Calculated properties

Mn substituting for Si at the coincidence interface of C54 TiSi2(001) with Ta-terminated WC-type TaN(0001), one solute atom per 1.38 nm², matched at 7:19 surface cells, rotated by 4.2°, TaN strained by -1.2% and -1.8%, with a the shortest axis and c the longest by r²SCAN (remark: not checked against measurements; an idealized interface, with no sites tried inside the TaN; may depend strongly on the coverage; the host has moments that may be an artifact; the conductor would break within itself first) -> free-surface segregation energy from a substitutional site in bulk TiSi2 (negative if bound) (solute on the TaN fracture surface) -0.98 eV